DFT results

1. Cu3TiO4 (copper titanium oxide) (P2/m): r2SCAN+U formation energy per atom -1.62 eV atom⁻¹
2. HfTi2C3 (hafnium titanium carbide) (Immm): r²SCAN formation energy per atom -0.97 eV atom⁻¹
3. Bi6TaO12 (bismuth tantalum oxide) (R-3): r2SCAN+rVV10 formation energy per atom -1.64 eV atom⁻¹
4. Ca2Al6O11 (calcium aluminum oxide) (Pnnm): PBE0 formation energy per atom -3.17 eV atom⁻¹
5. Y3GaO6 (yttrium gallium oxide) (Cmc2_1): r2SCAN+rVV10 formation energy per atom -3.50 eV atom⁻¹
6. Sr5Nb2O10 (strontium niobium oxide) (Cmc2_1): r2SCANh formation energy per atom -3.11 eV atom⁻¹
7. Zr4CuP (P4/mcc): r²SCAN formation energy per atom -0.62 eV atom⁻¹
8. Sc2ZrAg intermetallic (Fm-3m): LDA formation energy per atom 0.07 eV atom⁻¹
9. Ge5Te6 (R-3): HSE06 formation energy per atom -0.03 eV atom⁻¹
10. ScInTe3 (scandium indium telluride) (R3m): r2SCAN+rVV10 formation energy per atom -0.92 eV atom⁻¹
11. ordered CdSe0.8S0.2 (I-4): r²SCAN formation energy per atom -0.77 eV atom⁻¹
12. cubic Hf3N4 (I-43d): r²SCAN formation energy per atom -1.79 eV atom⁻¹
13. Ba4PdO6 (barium palladium oxide) (R-3c): r²SCAN formation energy per atom -2.32 eV atom⁻¹
14. Suzuki-type MgLi6Br8 (Fm-3m): HSE06 formation energy per atom -1.67 eV atom⁻¹
15. TiNb3Al2C2 (titanium niobium aluminum carbide) (P3m1): r²SCAN formation energy per atom -0.66 eV atom⁻¹
16. HoHBr2 (P6_3/mmc): HSE06+D3 formation energy per atom -1.74 eV atom⁻¹
17. Sm7Rh3 intermetallic (P6_3mc): r²SCAN formation energy per atom -0.58 eV atom⁻¹
18. InO (indium oxide) (I4/mmm): r²SCAN formation energy per atom -1.55 eV atom⁻¹
19. Ga4CdP4S (Cm): HSE06 formation energy per atom -0.54 eV atom⁻¹
20. linnaeite (Co3S4): r2SCAN+rVV10 formation energy per atom -0.56 eV atom⁻¹; vs expt.: formation enthalpy -358.99 kJ/mol (298 K)
21. Zr2NiRu intermetallic (Fm-3m): r²SCAN formation energy per atom -0.48 eV atom⁻¹
22. Zr2Si (zirconium silicide) (I4/mcm): GGA-PBEsol formation energy per atom -0.85 eV atom⁻¹; vs expt.: formation enthalpy -208.36 kJ/mol (298 K)
23. Ca3ZnO4 (calcium zinc oxide) (R-3c): r²SCAN formation energy per atom -2.66 eV atom⁻¹
24. Cu5V2O10 (copper vanadium oxide) (P-1): r2SCAN+U formation energy per atom -1.44 eV atom⁻¹
25. ZnPdF6 (zinc palladium fluoride) (R-3): rev-vdW-DF2 formation energy per atom -1.75 eV atom⁻¹
26. CdGeP2 chalcopyrite: r²SCAN formation energy per atom -0.17 eV atom⁻¹; vs expt.: formation enthalpy -97.2 kJ/mol
27. AgHg2AlTe4 (silver mercury aluminum telluride) (I-42m): r2SCAN+rVV10 formation energy per atom -0.28 eV atom⁻¹
28. RbPSe3 (P3_121): r2SCAN+rVV10 formation energy per atom -0.64 eV atom⁻¹
29. CsRh2As2 (cesium rhodium arsenide) (I4/mmm): rev-vdW-DF2 formation energy per atom -0.62 eV atom⁻¹
30. CaNiSn2 intermetallic (Cmcm): r²SCAN formation energy per atom -0.47 eV atom⁻¹
31. In2CdSe2S2 (F-43m): r2SCAN+rVV10 formation energy per atom -0.75 eV atom⁻¹
32. Na3Sr3GaP4 (P63mc): r2SCAN+rVV10 formation energy per atom -0.96 eV atom⁻¹